First-principles data

According to r²SCAN, tetragonal Cd1 Ir7 V8 [#107] (middle impurity pair) has a d_min(Cd–Cd) of 3.463 Å.
According to r²SCAN, Y2Sc2CdIn11 [I4mm] (middle pair) has a d_min(Cd–Cd) of 4.518 Å.
At the r²SCAN level, triclinic Au8 Cd1 Cu5 Zn2 [#2] (middle impurity pair) shows a d_min(Cd–Cd) of 4.139 Å.